Calculations on tetragonal (P42/nmc) Hf0.5Zr0.5O2 with Al on 6.25% of the cation sites and compensating vacancies on 1.56% of the O sites (clamped to the polar phase's (001) plane at 0% biaxial strain, in its own lowest orientation, one quasi-random Hf15Zr15Al2O63 cell) with DFT (PBEsol) (remark: not checked against measurements; the tetragonal cell is distorted, and is tetragonal only on average) yield a pseudocubic short-axis length of 5.014 Å, an intermediate edge length of the pseudocubic cell of 5.072 Å and a longest pseudocubic axis of 5.230 Å. With rev-vdW-DF2//r2SCAN+rVV10, we obtain for the reaction O-H* + Ru(C6H6)(chd) → O-Ru(C6H6)(chd·H)* (Ru(C6H6)(chd) = (benzene)(1,3-cyclohexadiene)ruthenium) on a-HfO₂ with a surface OH coverage of 6.7 per nm² (supercell area of 1.19 nm²) (remark: r2SCAN+rVV10 missed its lab check on barriers; a lower path may exist; one patch of a glass that a learned potential made) an activation barrier relative to the adsorbed state of 1.17 eV and an energy of the transition state with respect to the separated reactants of 0.15 eV. With LAK ΔSCF on r2SCAN geometries, we obtain for an O atom (neighbours Ga at 1.81 Å (which has 4 O), Ga at 1.87 Å (3 O), In at 2.24 Å (5 O); 2.45 Å from the defect) at an O vacancy holding one H (charge +1; as H on metal; the missing O was bonded to 2 In and 1 Ga; nearest metals Ga at 1.7 Å, In at 2.1 Å, In at 3.3 Å, In at 3.5 Å and Ga at 3.6 Å) in amorphous In-Ga-Zn oxide (In:Ga:Zn = 2:3:1) (remark: not checked against measurements; a learned potential made the glass; without the cell's charged background, about 0.2 eV higher per unit of positive charge) an O 1s core-level binding energy shift relative to the O average in the defect-free film of 0.39 eV. Calculations on Nb in Im3̄m, no. 229 (structure optimized with r2SCAN) with DFT (PBEsol) yield an average Fermi velocity of 6.70 ×10⁵ m/s. Calculations on the Si_O defect in trigonal YOF with DD-RSH-CAM (remark: a charge may not be stable; the carriers may be the host's own; the host's gap may be too wide) yield an E(−3/−2) - E_VBM of 7.79 eV, an E_CBM - E(−3/−2) of 0.74 eV, an E(−4/−3) - E_VBM of 7.95 eV and an E_CBM - E(−4/−3) of 0.58 eV. With transition-state theory with Eckart tunneling on r2SCAN-D4//ωB97X-D3(BJ), we obtain for the gas-phase reaction NH3 + SiF(OSiH3)3 → HF + Si(NH2)(OSiH3)3 (second reactant: a molecular model of a fluoride; surface modeled: silica) (remark: not checked against measurements) a log₁₀ of the rate coefficient in cm³ molecule⁻¹ s⁻¹ at 100 °C in the high-pressure limit of -26.8, a log₁₀ of the rate coefficient in cm³ molecule⁻¹ s⁻¹ at 200 °C in the high-pressure limit of -24.1, a log₁₀ of the rate coefficient in cm³ molecule⁻¹ s⁻¹ at 300 °C in the high-pressure limit of -22.3 and a log₁₀ of the rate coefficient in cm³ molecule⁻¹ s⁻¹ at 400 °C in the high-pressure limit of -21.0. Calculations on the gas-phase reaction Zr(NCO)₄⁻ → Zr(NCO)₃⁻ + NCO with ωB97M-V//ωB97X-D3(BJ) (remark: not checked against measurements; a ground state's spin is unsure) yield a dissociation energy D_0 of 5.32 eV. With rev-vdW-DF2//r2SCAN+rVV10, we obtain for H2 adsorbed on AlN(0001) with 0.75 ML NH₂ and 0.25 ML NH₃ on the surface Al atoms, after the reaction N-H* + MoO₂Cl₂ → N-MoO₂Cl* + HCl (supercell area of 1.00 nm²) (remark: not checked against measurements; the polar slab has an unscreened field; the precursor's own reaction is doubtful; the reference surface relaxed to a lower form) an E_ads of the molecule (negative = bound) of -0.09 eV. With PBE0-D3(BJ)/SMD//B3LYP-D4 with no outer waters, we obtain for [Fe(H₂O)₆]³⁺ + C₅H₈NO₂⁻ ⇌ [Fe(C₅H₉NO₂)(OH)(H₂O)₄]²⁺ + H₂O in water (ligand, in any protonation state: L-prolinate) (remark: the same calculation in ωB97M-V/SMD missed its lab check; the method's mean absolute error on like measurements is 8.8 log units) a decadic logarithm of the complexation constant at 25 °C of 26.9. Calculations on the reaction Mo((CH3)3CN)2(N(CH3)2)2* → Mo(CH3C(CH2)(CH3)N)((CH3)3CN)(N(CH3)2)2* + H* on Mo(111) with rev-vdW-DF2 yield a d(C–H) at the transition state for the bond being cleaved of 1.54 Å, a magnitude of the TS imaginary frequency with the slab atoms held fixed of 943 cm-1, a q_ads(TS), net Bader charge of -2.32 e and a ZPE difference between transition state and initial state of -0.17 eV. With HSE06 hybrid DFT, we obtain for the Si_In–V_Ga pair in CuAu-I ordered InGaAs₂ in P4̄m2, no. 115 (ordered alloy, ground-state structure in each charge state) (remark: not checked against measurements) an algebraically smallest eigenvalue of Pij, the elastic dipole tensor, in the -2 charge state with EF at the valence-band edge (positive if the crystal expands) of -13.5 eV, a middle principal elastic dipole moment at charge -2, Fermi level at VBM (sign convention: positive expands the crystal) of -12.3 eV and a largest principal elastic dipole component, q = -2, Fermi level referenced to and set at the VBM (positive sign for lattice dilation) of -9.3 eV. With B3LYP-D4/C-PCM, we obtain for the first transition state in the aqueous cleavage of the Ga-O bond of Ga(OH)2(H2O)-OIn(OH)2(H2O) (a cluster model of an oxide of In, Ga, Zn or Sn, such as IGZO or ITO) by H3PO4 (3 further explicit waters, etchant at 1 mol/L, a path on which the metal first binds the new group; at this point: Ga-O forms and H transfer) a Ga-O bond distance (bond to the leaving group) of 1.951 Å, an imaginary frequency magnitude of 722 cm-1, a bond-forming Ga–O distance of 2.171 Å and a ∠(incoming group···central atom–leaving group) of 85 deg. With HSE06 hybrid DFT, we obtain for interstitial H near the interface of amorphous Al2O3 on amorphous InGaZn4O7 (4.4 Å into the amorphous InGaZn4O7 from interface 2, bonded to 1 O at charge +1, bonded to 1 In + 1 Zn at charge -1) (remark: one site in one model; its depth differs with its charge) a net spin magnetic moment in charge state -1 of 0.00 Bohr magnetons, a d(H–Zn), shortest bond of the H atom, q = -1 of 1.732 Å and an intrinsic atomic orbital (IAO) partial charge of H in charge state -1 of -0.36 e. With r2SCAN-D4/SMD//B3LYP-D4 with no outer waters, we obtain for the reaction [TeCl₄(H₂O)₂] + Cl⁻ ⇌ [TeCl₅]⁻ + 2 H₂O in aqueous solution (remark: the same calculation in ωB97M-V/SMD missed its lab check; the method's mean absolute error on like measurements is 8.8 log units) a decadic logarithm of the complexation constant at 25 °C of 11.8. With PBE0-D3(BJ)//ωB97X-D3(BJ), we obtain for the gas-phase dissociation RhCp(CO)(OH2) → RhCp(CO) + H2O (remark: not checked against measurements; a ground state's spin is unsure) a bond dissociation energy D_0 of 0.73 eV. Calculations on a shorted capacitor of polar (Pca21) Hf0.5Zr0.5O2 (001) between Mo(110) electrodes (8 cation planes thick, ordered alloy, bcc Mo strained to fit the film, abrupt single-domain model, polarization counted from cubic fluorite, with 1/2 F added for each outermost cation at its top interface, polarized away from the top interface) with RPBE on r2SCAN+rVV10 geometries (remark: not checked against measurements) yield a change in electron barrier height at the top interface relative to the stoichiometric interface of -0.22 eV.